Computed values

Formula & Space group & Case & Theory & Remark & Result & experiment \\
\hline
BaGaAl & P4/nmm & - & MACE-MPA-0 (machine-learned potential) & without LO-TO splitting & highest Γ-point phonon frequency 227 1/cm & - \\
PtSiY2 & - & (001)-oriented slab, ~7 Å thick, indexed on the ordered crystal's axes & BLYP & doubtful & density of electronic states g(E) within roughly 0.2 eV on either side of the Fermi level 0.393 states/eV per atom & - \\
B2MoV & Pmc21 & - & SevenNet-0 (machine-learned potential) & - & aggregate shear-wave velocity VS 3.516 km s⁻¹; ΘD (elastic) 550.3 K & - \\
La3IrPt2 & C2/m & Ag substituting for Pt (site 2 of 2), 1 in 12 & rev-vdW-DF2 & doubtful: it includes the strain energy of another functional's geometry & substitution energy 1.94 eV & - \\
Co3Si & Cmcm & - & DFT-HSE06 & - & theoretical electronic band gap 0.00 eV & Co3Si (phase not stated): band gap = 0 eV (metallic, no gap) \\
Co2O4Zn & Fd-3m & neutral vacancy on the Zn sublattice, 28-site supercell & WC & - & cell spin magnetic moment 2 Bohr magnetons; largest atomic spin magnetic moment 0.241 Bohr magnetons & - \\
GaRhTiV & F-43m & Ag incorporated on the Rh sublattice, 1 out of 8 & DFT-HSE06 & doubtful: it includes the strain energy of another functional's geometry & substitution energy 3.88 eV & - \\
Cu3HgCo4S8 & R-3m & - & PET-OMat-S (machine-learned potential) & - & ΔEf -0.29 eV atom⁻¹ & - \\
ordered In0.875Al0.125P0.875As0.125 & Pm & neutral vacancy on the P sublattice (site 6 of 7), supercell size: 32 atoms, reference: pure elements & DFT (LDA) & doubtful: it includes the strain energy of another functional's geometry & defect formation enthalpy ΔHf 2.62 eV & - \\
F5LaZn & C2/c & neutral vacancy on the La sublattice, supercell size: 28 atoms, reference: pure elements & vdW-DF-cx & doubtful: it includes the strain energy of another functional's geometry & defect formation enthalpy ΔHf 18.66 eV & - \\
AcBiLi2RbSb & C2/m & - & DFT-HSE06 & - & ΔEf -0.88 eV atom⁻¹ & - \\
MoNi5 & F-43m & Pb incorporated on the Mo sublattice, 1 out of 4 & SevenNet-l3i5 (machine-learned potential) & - & substitution energy 0.93 eV & - \\
Cs5AuAs2 & R-3m & (11-20) surface, 15.3 Å film & DFT-PBEsol & - & ionization potential 1.97 eV & - \\
ordered Sn0.1875Ge0.6875Si0.125 & P3m1 & C incorporated on the Ge sublattice (site 8 of 11), 1 out of 33 & DFT-PBEsol & - & theoretical gap between the highest occupied and lowest unoccupied levels 0.000 eV & - \\
AsGa3PSb & Pmn21 & Sn incorporated on the Ga sublattice (next to 1 As, 2 P and 1 Sb), 1 out of 12 & PET-MAD-S 1.6 (machine-learned potential) & - & substitution energy 1.03 eV & - \\
AuPdSc2 & P4/mmm & - & MS-PBEl & doubtful & density of electronic states g(E) within roughly 0.2 eV on either side of the Fermi level 0.581 states/eV per atom & - \\
BaIn2Sb & P4mm & Sn incorporated on the In sublattice, 1 out of 16 & MACE-MPA-0 (machine-learned potential) & - & substitution energy 0.09 eV & - \\
Zn2WMoN4 & P-6m2 & (11-20) surface, 7.2 Å film & r²SCAN+SOC & doubtful: it includes the strain energy of another functional's geometry & E_surf 2.68 J/m2 & - \\
Ca2LaRh(110) surface & Cmcm & slab thickness = 11.2 Å & DFT-HSE06 & - & theoretical electronic band gap 0.00 eV & - \\
Sr2AuGe3 & Fmmm & Cd substituting for Au, 1 in 4 & PET-OMAD-S (machine-learned potential) & - & substitution energy 1.10 eV & - \\
Al2As2Sr & R-3m & - & EV93 & - & theoretical widest gap in the density of states around EF 0.379 eV; theoretical gap between the highest occupied and lowest unoccupied levels 0.379 eV & - \\
MoPt2Si3 & Pmc21 & - & vdW-DF-cx & - & density of electronic states g(E) within roughly 0.4 eV on either side of the Fermi level 0.215 states/eV per atom & - \\
MgZn4Se5 & I-4 & (100) surface, 4.5 Å film & DFT-PBEsol & - & E_surf 0.59 J/m2 & - \\
Cr3Si & Pm-3n & - & DFT-PBEsol & - & density of electronic states g(E) within roughly 0.4 eV on either side of the Fermi level 0.676 states/eV per atom & - \\
ordered MnSi1.5Ge0.5 & Amm2 & - & DFT (LDA) & - & ΔEf -0.27 eV atom⁻¹ & - \\
Cl2MgO8 & P21/c & neutral vacancy on the O sublattice (site 1 of 4), 44-site supercell & DFT (LDA) & - & theoretical widest gap in the density of states around EF 4.668 eV; theoretical gap between the highest occupied and lowest unoccupied levels 4.668 eV & - \\
bixbyite In2O3 & Ia-3 & Ni incorporated on the In sublattice (site 1 of 2), 1 out of 16 & DFT-r2SCAN & doubtful & cell spin magnetic moment 3 Bohr magnetons; largest atomic spin magnetic moment 2.057 Bohr magnetons & - \\
NiPd3S4 & P42/m & - & MACE-MPA-0 (machine-learned potential) & - & ΔEf -0.37 eV atom⁻¹ & - \\
BSSe & P-1 & - & HSE06+D3 & - & direction-averaged hole mass mh (harmonic mean) 0.894 m0 & - \\
Co3Cu10Ni & C2 & - & DFT-PBEsol & - & ΔEf 0.12 eV atom⁻¹ & - \\
Cu4NaS4 & P-3m1 & - & DFT-PBEsol & - & density of electronic states g(E) within roughly 0.4 eV on either side of the Fermi level 0.260 states/eV per atom & - \\
MnRhSe4 & P2/m & atomically thin sheet, 2L & DFT-HSE06 & - & largest atomic spin magnetic moment 3.661 Bohr magnetons & - \\